First-principles data

| Crystal | System | Theory | Remark | Excess energy per surface area (mean of both faces, relative to the crystal and free HF and H2O at 0 K) [J/m²] | Energy relative to the bulk monoclinic (P21/c) phase and free HF and H2O at 0 K [meV per cation] | Magnitude of the difference between its faces' vacuum levels [eV] |
|---|---|---|---|---|---|---|
| free-standing (111) slab of cubic (Fm-3m) ZrO2 with 5 cation layers | each face losing 2 O per 45 Å² and gaining 2 F for every O lost | PBEsol on r²SCAN+rVV10 geometries | not checked against measurements; the film left that phase as it relaxed, and what it became depends on the search | -0.510 | 0.9 | 0.00 |